{"formula": "MnCo2S4", "sg": "No. 91", "xc": "DFT-r2SCAN", "states at the Fermi level [per eV per atom]": 0.32}
{"formula": "Ce2BiN", "sg": "P4/nmm", "xc": "r2SCAN+rVV10", "states at the Fermi level [per eV per atom]": 0.61}
{"formula": "Pt2RhNb", "sg": "No. 123", "xc": "DFT-r2SCAN", "states at the Fermi level [per eV per atom]": 0.33}
{"formula": "Sc5SiS4", "sg": "I4/m", "xc": "DFT-r2SCAN", "states at the Fermi level [per eV per atom]": 0.40}
{"formula": "Bi3Ca9N2", "sg": "No. 164", "xc": "r2SCAN+rVV10", "states at the Fermi level [per eV per atom]": 0.23}
{"formula": "Ba2Mg6PdZn", "sg": "Fm-3m", "xc": "DFT-r2SCAN", "states at the Fermi level [per eV per atom]": 0.33}
{"formula": "Pd2O2F3", "sg": "No. 15", "xc": "DFT-r2SCAN", "states at the Fermi level [per eV per atom]": 0.19}
{"formula": "Ti4SiC2", "sg": "Cmcm", "xc": "DFT-r2SCAN", "states at the Fermi level [per eV per atom]": 0.43}